Simulation summary

Within DFT-r2SCAN, a chemically disordered alloy of (GaₓRh₁₋ₓ)₂Se₃ (x = 0.625) (Cc, #9) (remark: The cell didn't keep the structure that is given, since its atoms moved up to 0.9 Å from their sites, so its values are those of a distorted form) is found to have a cell volume per atom of 24 Å^3/atom.
Within r²SCAN+U, a chemically disordered alloy of CaₓSr₁₋ₓNi₄O₈ (x = 0.2) (R-3m, #166) is found to have a cell volume per atom of 13 Å^3/atom.